r2SCAN predicts that the neutral point defect Sn_Mn in dolomite-type MnB2SnO6 (40-atom cell) has a net μ_spin per cell of 15 μB and a maximum site-projected spin moment of 4.451 μB.